Within DFT (r2SCAN), Br trapped at a vacancy of Ru in RuAl (Pm-3m) (Br next to 8 Al and 6 Ru, including the vacancy's formation, Br taken from HBr with release of H2, removed Ru referred to the pure element) (remark: not checked against measurements) is found to have a solution energy without ZPE correction of 4.09 eV and a dissolution energy including zero-point vibrational energy of 4.08 eV.